Calculated properties

When trigonal MgLaNi₂Bi₂ in No. 164 is calculated with MS0, the electronic DOS in a window of about ±0.2 eV centered on the Fermi energy is 0.491 states/eV per atom.

When YPd2Ga in Fm-3m is calculated with GGA-PBEsol, the electronic DOS in a window of about ±0.2 eV centered on the Fermi energy is 0.499 states/eV per atom, the Fermi-surface average of vF is 6.623 10⁵ m/s, the stiffness matrix element C11 is 146.0 GPa, the stiffness matrix element C12 is 112.8 GPa, the stiffness matrix element C44 is -12.16 GPa and the Drude plasma energy ħω_p averaged over directions is 5.728 eV.

When monoclinic InGa₃NAs₃ in No. 6 (+3% biaxial strain in the (010) plane, other dimensions held) is calculated with GGA-PBEsol, the electronic DOS in a window of about ±0.2 eV centered on the Fermi energy is 0.083 states/eV per atom, the E_strain is 20.75 meV/atom and the direction-averaged in-plane stress σip (positive for tension) is 5.031 GPa.

When tetragonal Hf₄Cr in No. 87 (at 6 GPa) is calculated with DFT-LDA, the electronic DOS in a window of about ±0.2 eV centered on the Fermi energy is 1.233 states/eV per atom.

When Sr2SiAl7 in P-4m2 is calculated with DFT-LDA, the electronic DOS in a window of about ±0.2 eV centered on the Fermi energy is 0.306 states/eV per atom.

We ran HSE on tetragonal ZrAu in No. 123 and found that its electronic DOS in a window of about ±0.2 eV centered on the Fermi energy is 0.923 states/eV per atom and its Fermi-surface average of vF is 5.921 10⁵ m/s.

When CsCl-type HfNi is calculated with r2SCAN+rVV10, the electronic DOS in a window of about ±0.2 eV centered on the Fermi energy is 0.816 states/eV per atom, the Fermi-surface average of vF is 5.077 10⁵ m/s, the Drude plasma energy ħω_p averaged over directions is 6.067 eV and the ρ0λ averaged over transport directions is 7.202 10⁻¹⁶ Ω m².

We ran HSE on Au2CuSn in P4/mmm and found that its electronic DOS in a window of about ±0.2 eV centered on the Fermi energy is 0.261 states/eV per atom and its Fermi-surface average of vF is 12.22 10⁵ m/s.